We ran HSE on a nearest-neighbor C$_\text{O}$–Si$_\text{Zr}$ pair in baddeleyite (ZrO$_2$) (charge +3, spin 1/2, on the O site with 3 Zr at a mean 2.09 Å, about C1 symmetry, nucleus: Zr with 7 O at 2.05 to 2.46 Å, 3.21 Å from the atom with the most spin) (remark: the isotropic part lacks core polarization) and found that its ⁹¹Zr dipolar hyperfine term T (A∥ = a$_{iso}$ + 2T) is -2.79 MHz.